Calculated properties

compound & case & functional & remark & result \\
\hline
gaseous Al(NMe2)3 & name: tris(dimethylamido)aluminium & CCSD(T)//ωB97X-D3(BJ) & not checked against measurements; the ion is at best metastable & electron affinity E(optimized neutral) − E(optimized anion) -0.22 eV; anion VDE 0.60 eV \\
gaseous AlH(AsH3) & name: (arsine)hydridoaluminium & r2SCAN-D4//ωB97X-D3(BJ) & not checked against measurements; the neutral has a lower form; this method's vertical and adiabatic electronic energies are in an impossible order, so at least one is poor & AEA with rearrangement upon electron attachment 2.46 eV \\
gaseous S(NEt2)2 & name: bis(diethylamido)sulfur & r2SCAN-D4//ωB97X-D3(BJ) & not checked against measurements; the ion is at best metastable & AEA to a weakly bound anionic complex of fragments -0.04 eV; vertical electron detachment energy of the weakly bound anionic fragment complex 1.96 eV \\